Computed values

[r2SCAN] VRu3P2 in Pmc2_1, no. 26: electrons per atom (filled shells, V 3d) = 3.9, band centre from the Fermi level (filled shells, V 3d) = -1.95 eV, electrons per atom (filled shells, Ru 4d) = 7.2, band centre from the Fermi level (filled shells, Ru 4d) = -3.11 eV, electrons per atom (filled shells, P 3p) = 3.4, band centre from the Fermi level (filled shells, P 3p) = -5.63 eV
[r2SCAN+U+rVV10] RbCrCl3 in P-1, no. 2: electrons per atom (filled shells, Rb 4p) = 6.0, band centre from the valence band top (filled shells, Rb 4p) = -10.82 eV, electrons per atom (filled shells, Cr 3d) = 4.6, band centre from the valence band top (filled shells, Cr 3d) = -2.05 eV, electrons per atom (filled shells, Cl 3p) = 5.6, band centre from the valence band top (filled shells, Cl 3p) = -3.77 eV
[r2SCAN] Sc4NiPd2 in R-3m, no. 166: electrons per atom (filled shells, Sc 3d) = 1.8, band centre from the Fermi level (filled shells, Sc 3d) = -2.07 eV, electrons per atom (filled shells, Ni 3d) = 8.9, band centre from the Fermi level (filled shells, Ni 3d) = -2.05 eV, electrons per atom (filled shells, Pd 4d) = 9.2, band centre from the Fermi level (filled shells, Pd 4d) = -4.06 eV
[r2SCAN] Nb8Al in Fmmm, no. 69: electrons per atom (filled shells, Nb 4d) = 4.2, band centre from the Fermi level (filled shells, Nb 4d) = -1.74 eV, electrons per atom (filled shells, Al 3p) = 2.2, band centre from the Fermi level (filled shells, Al 3p) = -2.62 eV
[r2SCAN] HfZrPd4Ga2 in P-6m2, no. 187: electrons per atom (filled shells, Ga 4s) = 1.2, band centre from the Fermi level (filled shells, Ga 4s) = -6.89 eV, electrons per atom (filled shells, Ga 4p) = 2.4, band centre from the Fermi level (filled shells, Ga 4p) = -3.04 eV
[r2SCAN+rVV10] C6H18F4O2P2Si in P2_1/c, no. 14: electrons per atom (filled shells, H 1s) = 0.7, band centre from the valence band top (filled shells, H 1s) = -4.74 eV, electrons per atom (filled shells, Si 3p) = 0.7, band centre from the valence band top (filled shells, Si 3p) = -4.89 eV, electrons per atom (filled shells, C 2p) = 3.6, band centre from the valence band top (filled shells, C 2p) = -3.21 eV
[r2SCAN] neodymium dioxymonocyanamide in P-3m1, no. 164: electrons per atom (filled shells, N 2p) = 3.9, band centre from the valence band top (filled shells, N 2p) = -2.75 eV
[r2SCAN] MgCr2B6 in Immm: electrons per atom (filled shells, Cr 3d) = 5.1, band centre from the Fermi level (filled shells, Cr 3d) = -2.89 eV, electrons per atom (filled shells, B 2p) = 2.6, band centre from the Fermi level (filled shells, B 2p) = -5.06 eV
[r2SCAN+rVV10] AgAlSiSe4 in I-4, no. 82: electrons per atom (filled shells, Ag 4d) = 9.9, band centre from the valence band top (filled shells, Ag 4d) = -2.85 eV, electrons per atom (filled shells, Al 3p) = 1.7, electrons per atom (filled shells, Si 3p) = 2.3, electrons per atom (filled shells, Se 4p) = 4.6, band centre from the valence band top (filled shells, Se 4p) = -2.58 eV
[r2SCAN] Y2FeRh2Ir2B4 in Fmmm, no. 69: electrons per atom (filled shells, Y 4d) = 2.0, band centre from the Fermi level (filled shells, Y 4d) = -3.14 eV, electrons per atom (filled shells, Fe 3d) = 6.9, band centre from the Fermi level (filled shells, Fe 3d) = -1.70 eV, electrons per atom (filled shells, Rh 4d) = 8.2, band centre from the Fermi level (filled shells, Rh 4d) = -3.83 eV
[r2SCAN] pyrochlore neodymium iridate: electrons per atom (filled shells, Nd 5d) = 1.2, band centre from the Fermi level (filled shells, Nd 5d) = -4.62 eV, electrons per atom (filled shells, Ir 5d) = 6.7, band centre from the Fermi level (filled shells, Ir 5d) = -3.18 eV, electrons per atom (filled shells, O 2p) = 4.9, band centre from the Fermi level (filled shells, O 2p) = -4.33 eV
[r2SCAN] Cs4RbAu2H in C2/m, no. 12: electrons per atom (filled shells, Cs 5p) = 6.0, band centre from the Fermi level (filled shells, Cs 5p) = -10.82 eV, electrons per atom (filled shells, Rb 4p) = 6.0, band centre from the Fermi level (filled shells, Rb 4p) = -13.27 eV, electrons per atom (filled shells, Au 5d) = 9.9, band centre from the Fermi level (filled shells, Au 5d) = -4.12 eV
[r2SCAN+U+rVV10] TiH2Cl3 in P6_3/mmc, no. 194: electrons per atom (filled shells, Ti 3d) = 2.5, electrons per atom (filled shells, H 1s) = 1.0, band centre from the valence band top (filled shells, H 1s) = -4.59 eV, electrons per atom (filled shells, Cl 3p) = 5.4, band centre from the valence band top (filled shells, Cl 3p) = -3.32 eV
[r2SCAN+rVV10] La5SbS4 in Immm, no. 71: electrons per atom (filled shells, La 5d) = 2.1, electrons per atom (filled shells, La 4f) = 0.2, band centre from the Fermi level (filled shells, La 4f) = -2.30 eV, electrons per atom (filled shells, Sb 5s) = 1.4, band centre from the Fermi level (filled shells, Sb 5s) = -9.33 eV, electrons per atom (filled shells, Sb 5p) = 3.6
[r2SCAN] Pb2GaSbS5 in Cmc21: electrons per atom (filled shells, Sb 5s) = 1.9, band centre from the valence band top (filled shells, Sb 5s) = -7.93 eV, electrons per atom (filled shells, Sb 5p) = 2.3, electrons per atom (filled shells, S 3p) = 4.6, band centre from the valence band top (filled shells, S 3p) = -2.43 eV
[r2SCAN+rVV10] InCSO3F3 in P-1, no. 2: electrons per atom (filled shells, S 3p) = 1.4, band centre from the valence band top (filled shells, S 3p) = -6.98 eV, electrons per atom (filled shells, O 2p) = 4.8, band centre from the valence band top (filled shells, O 2p) = -3.99 eV, electrons per atom (filled shells, F 2p) = 5.1, band centre from the valence band top (filled shells, F 2p) = -6.42 eV
[r2SCAN+U] YFeIrO6 in P-31c, no. 163: electrons per atom (filled shells, O 2p) = 4.9, band centre from the valence band top (filled shells, O 2p) = -3.24 eV
[r2SCAN] AgAu4Zn7 in P-1: electrons per atom (filled shells, Ag 4d) = 9.9, band centre from the Fermi level (filled shells, Ag 4d) = -5.17 eV, electrons per atom (filled shells, Au 5d) = 9.8, band centre from the Fermi level (filled shells, Au 5d) = -5.08 eV, electrons per atom (filled shells, Zn 3d) = 10, band centre from the Fermi level (filled shells, Zn 3d) = -7.78 eV
[r2SCAN] YZnGa in Imm2, no. 44: electrons per atom (filled shells, Ga 4p) = 2.9, band centre from the Fermi level (filled shells, Ga 4p) = -2.32 eV
[r2SCAN] LaY15Sc4 in P4/mmm, no. 123: electrons per atom (filled shells, La 5d) = 2.6, band centre from the Fermi level (filled shells, La 5d) = -1.09 eV, electrons per atom (filled shells, La 4f) = 0.1, band centre from the Fermi level (filled shells, La 4f) = -0.60 eV, electrons per atom (filled shells, Y 4d) = 2.1, band centre from the Fermi level (filled shells, Y 4d) = -0.99 eV
[r2SCAN+rVV10] C15H12N2O in P-1, no. 2: electrons per atom (filled shells, C 2p) = 2.8, band centre from the valence band top (filled shells, C 2p) = -4.64 eV, electrons per atom (filled shells, H 1s) = 0.7, band centre from the valence band top (filled shells, H 1s) = -5.41 eV, electrons per atom (filled shells, O 2p) = 4.1, band centre from the valence band top (filled shells, O 2p) = -4.89 eV
[r2SCAN+rVV10] C8H12Br4Se in P-1: electrons per atom (filled shells, C 2p) = 3.2, electrons per atom (filled shells, H 1s) = 0.7, band centre from the valence band top (filled shells, H 1s) = -4.91 eV, electrons per atom (filled shells, Se 4p) = 3.7, electrons per atom (filled shells, Br 4p) = 5.2, band centre from the valence band top (filled shells, Br 4p) = -1.35 eV
[r2SCAN] Zr2Ni4AlSb in P-3m1: electrons per atom (filled shells, Zr 4d) = 3.1, band centre from the Fermi level (filled shells, Zr 4d) = -2.50 eV, electrons per atom (filled shells, Ni 3d) = 8.9, band centre from the Fermi level (filled shells, Ni 3d) = -2.13 eV, electrons per atom (filled shells, Al 3p) = 2.5, band centre from the Fermi level (filled shells, Al 3p) = -2.96 eV
[r2SCAN] Ca2CoSn2 in C2/m: electrons per atom (filled shells, Co 3d) = 7.8, band centre from the Fermi level (filled shells, Co 3d) = -2.34 eV, electrons per atom (filled shells, Sn 5s) = 1.6, band centre from the Fermi level (filled shells, Sn 5s) = -7.37 eV, electrons per atom (filled shells, Sn 5p) = 3.7, band centre from the Fermi level (filled shells, Sn 5p) = -2.12 eV
[r2SCAN] HfCoZnAl in F-43m: electrons per atom (filled shells, Al 3p) = 2.8, band centre from the Fermi level (filled shells, Al 3p) = -3.68 eV
[r2SCAN] BaPdSi in P2_1/c, no. 14: electrons per atom (filled shells, Ba 5p) = 6.0, band centre from the Fermi level (filled shells, Ba 5p) = -13.80 eV, electrons per atom (filled shells, Pd 4d) = 9.4, band centre from the Fermi level (filled shells, Pd 4d) = -3.60 eV, electrons per atom (filled shells, Si 3p) = 3.4, band centre from the Fermi level (filled shells, Si 3p) = -2.23 eV
[r2SCAN] TlEuMnS3 in P21/m: electrons per atom (filled shells, Tl 6s) = 1.9, band centre from the Fermi level (filled shells, Tl 6s) = -5.10 eV, electrons per atom (filled shells, Tl 6p) = 0.9, electrons per atom (filled shells, Eu 5d) = 1.6, electrons per atom (filled shells, Eu 4f) = 6.7, band centre from the Fermi level (filled shells, Eu 4f) = -0.54 eV
[r2SCAN] La3IrPt2 in C2/m, no. 12: electrons per atom (filled shells, Pt 5d) = 8.9, band centre from the Fermi level (filled shells, Pt 5d) = -3.61 eV
[r2SCAN+rVV10] C30H34O8 in C2, no. 5: electrons per atom (filled shells, C 2p) = 2.8, band centre from the valence band top (filled shells, C 2p) = -4.68 eV, electrons per atom (filled shells, H 1s) = 0.7, band centre from the valence band top (filled shells, H 1s) = -5.04 eV, electrons per atom (filled shells, O 2p) = 4.5, band centre from the valence band top (filled shells, O 2p) = -3.63 eV
[r2SCAN] Ag3Mn3VS8 in R-3m, no. 166: electrons per atom (filled shells, S 3p) = 4.8, band centre from the Fermi level (filled shells, S 3p) = -3.53 eV
[r2SCAN] Sc2ZrCo2 in C2/c: electrons per atom (filled shells, Sc 3d) = 1.8, band centre from the Fermi level (filled shells, Sc 3d) = -1.77 eV, electrons per atom (filled shells, Zr 4d) = 3.4, band centre from the Fermi level (filled shells, Zr 4d) = -1.97 eV, electrons per atom (filled shells, Co 3d) = 7.9, band centre from the Fermi level (filled shells, Co 3d) = -1.94 eV
[r2SCAN] CsLi2BS3 in Pnma: electrons per atom (filled shells, Cs 5p) = 6.0, band centre from the valence band top (filled shells, Cs 5p) = -7.85 eV, electrons per atom (filled shells, B 2p) = 2.3, electrons per atom (filled shells, S 3p) = 4.9, band centre from the valence band top (filled shells, S 3p) = -1.69 eV